First-principles data

the tetragonal Sc2GaSi2(100) surface in P4/mbm was studied in DFT (r2SCAN), where its work function equals 4.25 eV.

Within DFT (r2SCAN), the rhombohedral Lu6MgPt7(3-1-21) surface in R-3 is found to have a work function of 3.55 eV.

Within DFT (r2SCAN), the hexagonal K2F(10-13) surface in P63/mmc is found to have a work function of 2.15 eV.

The (001) surface of L10 NiPt in P4/mmm was studied in DFT (r2SCAN), where its work function equals 4.24 eV.